Computed values

Within hybrid DFT (HSE06), Y4Ir7Pb6 (Im-3m) is found to have a mean density of states in a window of roughly ±0.4 eV centred on EF of 0.293 states/eV per atom. Within GFN1-xTB (tight binding), Ge5Si7C4 (Pm) (at 5 GPa) is found to have a mean density of states in a window of roughly ±0.4 eV centred on EF of 0.084 states/eV per atom. Within DFT-PBEsol, Au2SnSb (Pmc21) is found to have a mean density of states in a window of roughly ±0.4 eV centred on EF of 0.425 states/eV per atom. As measured, Mn3Pt (phase not stated) has an ordered moment of 3 μB (for Mn, 77 K, atomically ordered). Mn3Pt (P-4m2) was studied in DFT-PBEsol, where its mean density of states in a window of roughly ±0.4 eV centred on EF equals 1.083 states/eV per atom and its max. atomic spin moment ms equals 2.582 Bohr magnetons.